Calculated properties

Calculations on Mg4CdHgSe6 [P1] with HSE06 yield an enthalpy of mixing ΔH_mix from the Cc end members Mg2CdSe3 and Mg2HgSe3 of 0.057 meV per atom.